TiSiO4 (P2_1)
functional: PBE
remark: doubtful
directional harmonic mean hole mass ⟨1/mh*⟩⁻¹: 1.711 m_e

MoTe4Br (P-1), pressurized to 2 GPa
functional: PBE+D3(BJ)
directional harmonic mean hole mass ⟨1/mh*⟩⁻¹: 0.446 m_e

ScAlN2 (P4/mmm), (110) in-plane biaxial strain of -1.6%
functional: r2SCAN
directional harmonic mean hole mass ⟨1/mh*⟩⁻¹: 0.325 m_e
total energy per atom referenced to zero strain: 8.322 meV atom⁻¹
average in-plane stress (tensile positive): -8.333 GPa

KMgYN2 (P-4m2), pressurized to 1 GPa
functional: revPBE+SOC
remark: doubtful
directional harmonic mean hole mass ⟨1/mh*⟩⁻¹: 2.643 m_e

Cd2MnZnTe4 (Cm)
functional: PBEsol
directional harmonic mean hole mass ⟨1/mh*⟩⁻¹: 0.155 m_e
largest local magnetic moment (spin contribution): 4.202 Bohr magnetons

2H-CuScO2 (P63/mmc)
functional: PBEsol
remark: doubtful
directional harmonic mean hole mass ⟨1/mh*⟩⁻¹: 1.912 m_e

Li6CdCl8 (Fm-3m)
functional: rSCAN
remark: doubtful
directional harmonic mean hole mass ⟨1/mh*⟩⁻¹: 1.287 m_e

β-Ge3N4 (P6_3/m), uniaxial strain ε = +1.6% along [0001]
functional: PBE
directional harmonic mean hole mass ⟨1/mh*⟩⁻¹: 1.725 m_e
total energy per atom referenced to zero strain: 3.386 meV atom⁻¹
uniaxial stress (tension positive): 5.410 GPa

Ba2AlTaO6 (P4/mmm), (100) in-plane biaxial strain of +1%
functional: PBEsol
remark: doubtful
directional harmonic mean hole mass ⟨1/mh*⟩⁻¹: 1.477 m_e

As, sheet
functional: revTPSS
directional harmonic mean hole mass ⟨1/mh*⟩⁻¹: 0.105 m_e

YAlN2 (P3m1)
functional: LDA
directional harmonic mean hole mass ⟨1/mh*⟩⁻¹: 2.010 m_e

B1 LiF, uniaxial strain ε = -0.8% along [001]
functional: PBEsol
remark: doubtful
directional harmonic mean hole mass ⟨1/mh*⟩⁻¹: 2.431 m_e

monoclinic ZrO2 (P21/c), +2.25% biaxial strain in the (001) plane, other dimensions held
functional: AM05
remark: doubtful
directional harmonic mean hole mass ⟨1/mh*⟩⁻¹: 2.507 m_e

Al2Ga2P3As (Pm)
functional: PBEsol
directional harmonic mean hole mass ⟨1/mh*⟩⁻¹: 0.295 m_e

ScBN2 (P3m1)
functional: vdW-DF
directional harmonic mean hole mass ⟨1/mh*⟩⁻¹: 1.279 m_e

CHfSiO6 (P1)
functional: PBE
directional harmonic mean hole mass ⟨1/mh*⟩⁻¹: 2.801 m_e

PaOBr3 (C2/m)
functional: r2SCAN
remark: doubtful
directional harmonic mean hole mass ⟨1/mh*⟩⁻¹: 2.185 m_e

BaTi2SnO6 (P4/mmm), in the unit cell of SrTi2SnO6
functional: SCAN
remark: doubtful
directional harmonic mean hole mass ⟨1/mh*⟩⁻¹: 0.827 m_e

Ga7AlSb8 (P-4m2)
functional: PBE+D3
remark: doubtful: the gap is so narrow that the bands may be inverted
directional harmonic mean hole mass ⟨1/mh*⟩⁻¹: 0.045 m_e

Zn5S4Se (I-4m2), (001) in-plane biaxial strain of +1.2%
functional: PBEsol
directional harmonic mean hole mass ⟨1/mh*⟩⁻¹: 0.334 m_e
total energy per atom referenced to zero strain: 1.417 meV atom⁻¹
average in-plane stress (tensile positive): 1.048 GPa

Sc2TaVO8 (I-4), -3% biaxial strain in the (001) plane, other dimensions held
functional: r2SCAN
directional harmonic mean hole mass ⟨1/mh*⟩⁻¹: 2.054 m_e
average in-plane stress (tensile positive): -16.99 GPa

Tl6SiGeF14 (Cmmm), (100) in-plane biaxial strain of +2.4%
functional: PBEsol
remark: doubtful
directional harmonic mean hole mass ⟨1/mh*⟩⁻¹: 1.123 m_e

La2Ti2O7 (Cmc21), +2% biaxial strain in the (001) plane
functional: r2SCAN
remark: doubtful
directional harmonic mean hole mass ⟨1/mh*⟩⁻¹: 3.623 m_e

Mg2ZnO3 (P-3m1)
functional: PBEsol
directional harmonic mean hole mass ⟨1/mh*⟩⁻¹: 1.045 m_e

CdSn2ZnO4 (Pmm2)
functional: PBE+D3(BJ)
remark: doubtful
directional harmonic mean hole mass ⟨1/mh*⟩⁻¹: 1.485 m_e

CPH6F, sheet
functional: r2SCAN
directional harmonic mean hole mass ⟨1/mh*⟩⁻¹: 2.981 m_e

Mg2SiGeO6 (Cm)
functional: PBEsol
directional harmonic mean hole mass ⟨1/mh*⟩⁻¹: 2.726 m_e

t-HfO2, (001) in-plane biaxial strain of -1%
functional: PBEsol
remark: doubtful
directional harmonic mean hole mass ⟨1/mh*⟩⁻¹: 1.201 m_e

MgZnSiO4 (Imma)
functional: PBEsol
directional harmonic mean hole mass ⟨1/mh*⟩⁻¹: 1.128 m_e

Na2BiNbO6 (R3)
functional: vdW-DF-C09
directional harmonic mean hole mass ⟨1/mh*⟩⁻¹: 6.258 m_e

InSe, sheet, +2.4% equibiaxial in-plane strain
functional: vdW-DF-C09
remark: doubtful
directional harmonic mean hole mass ⟨1/mh*⟩⁻¹: 2.922 m_e

GeSn5N8 (F-43m), uniaxial strain ε = +1.5% along [001]
functional: SCAN
remark: doubtful
directional harmonic mean hole mass ⟨1/mh*⟩⁻¹: 0.763 m_e